Simulation summary

Crystal, Case, Theory, Remark, Result
free-standing (010) slab of polar orthorhombic (Pca21) Hf₀.₅Zr₀.₅O₂ with 6 cation layers, "1 NH₃ adsorbed for every 27 Å² of each face, alternately stacked Hf and Zr planes, polar direction parallel to c", one-shot HSE06 on r2SCAN+rVV10 orbitals and geometries, this method missed its lab check; sensitive to the arrangement of H; the k-mesh can miss a band edge, "ionisation energy (from the bulk band edge, mean of both faces) 6.41 eV"
"slab model of the monoclinic HfO₂ (010) surface (P21/c, free-standing, 6 cation layers)", "biaxially strained by +3%, no adsorbates", r2SCAN+rVV10, the same calculation in HSE06 missed its lab check; the k-mesh can miss a band edge, "ionisation energy (from the bulk band edge, mean of both faces) 8.25 eV"
free-standing (100) slab of polar orthorhombic (Pca21) ZrO₂ with 8 cation layers, "polar axis ∥ c, surface O-to-F exchange (2 F per O) at a coverage of 2 exchanged O per 26 Å² on each face", HSE06 on r2SCAN+rVV10 geometries, not checked against measurements; the k-mesh can miss a band edge, ionisation energy (mean of both faces) 10.32 eV; electron affinity (mean of both faces) 4.71 eV; computed band gap (counting any surface states) 5.6 eV